formula  space group  case  method  remark  result
trimolybdenum silicide (Mo₃Si)  #223  point defect Bᵢ, P_B₂H₆ = P_H₂ = 1 bar, solid solution only, compounds not considered  r2SCAN+rVV10 on rescaled r2SCAN geometries  not checked against measurements  base-10 logarithm of the solid solubility of boron at 100 °C in atoms per matrix atom -39.3; base-10 logarithm of the solid solubility of boron at 400 °C in atoms per matrix atom -19.1; base-10 logarithm of the solid solubility of boron at 800 °C in atoms per matrix atom -9.6
niobium (Nb)  #229  one boron atom captured by a single vacancy, exposed to B₂H₆ and H₂ at 1 bar each, equilibrium vacancy population, compound formation suppressed  RPBE on rescaled r2SCAN geometries  not checked against measurements  base-10 logarithm of the solid solubility of boron at 100 °C in atoms per matrix atom -11.2; base-10 logarithm of the solid solubility of boron at 400 °C in atoms per matrix atom -2.8